First-principles data

| crystal | space group | measured | method | ΔH$_f$ [eV/atom] |
|---|---|---|---|---|
| YAgBr$_4$ (yttrium silver bromide) | C2/m | - | r²SCAN+rVV10 | -1.54 |
| Sc$_5$Rh$_6$Sn intermetallic | Cmmm | - | r2SCAN | -1.02 |
| Sr$_4$Mg$_3$Zn$_2$ intermetallic | C2/m | - | r2SCAN | -0.10 |
| Sc4IrGe8 | Pmm2 | - | r2SCAN | -0.54 |
| Co$_3$Ni$_2$Pt$_4$ intermetallic | C2/m | - | r2SCAN | -0.12 |
| MgRuSb | P4/nmm | - | r2SCAN | -0.36 |
| ReCs$_2$O$_2$F$_4$ | C2/m | - | r2SCAN | -2.53 |
| Zr$_3$RuGa$_3$Ge$_2$ (zirconium ruthenium gallium germanide) | P-62m | - | r2SCAN | -0.64 |
| NaAgPuBr$_5$ (sodium silver plutonium bromide) | C2/c | - | r²SCAN+U | -1.51 |
| La12Cu5Ga | Immm | - | r2SCAN | -0.13 |
| Al$_2$Cd$_3$Si$_3$O$_{12}$ garnet | - | - | r2SCAN | -2.62 |
| La4PdAgAu2 | R-3m | - | r2SCAN | -0.68 |
| CuZnSnO$_4$ (copper zinc tin oxide) | Imma | - | r²SCAN+U | -1.54 |
| Y$_4$Fe$_3$In$_{16}$ intermetallic | P4/mmm | - | r2SCAN | -0.29 |
| BaMgIn$_3$ intermetallic | I4mm | - | r2SCAN | -0.46 |
| CoZnGe$_2$O$_6$ | P2$_1$/c | - | r²SCAN+U | -1.75 |
| Ca3Ga5Al6 | Pmmn | - | r2SCAN | -0.34 |
| BaPt$_2$GaGe (barium platinum gallium germanide) | I4mm | - | r2SCAN | -0.81 |
| WOBr$_4$ | I4/m | WOBr4 (I4): formation enthalpy -130.1 kcal/mol, or -0.9403 eV/atom (298 K) | r²SCAN+rVV10 | -0.99 |
| Y$_6$GaTe$_5$ (yttrium gallium telluride) | C2/m | - | r²SCAN+rVV10 | -1.50 |
| ScMgNiPd intermetallic | F-43m | - | r2SCAN | -0.55 |
| TiWB4 | Immm | - | r2SCAN | -0.66 |
| Pd5TeSe8 | Cm | - | r2SCAN | -0.23 |
| Sc$_2$ZrFe$_4$Si$_4$ (scandium zirconium iron silicide) | Immm | - | r2SCAN | -0.58 |